Simulation summary

MgPb3S4 in C2/m, No. 12; GGA-PBEsol; cell length a 6.967 Å; unit cell dimension b 4.032 Å; cell length c 26.97 Å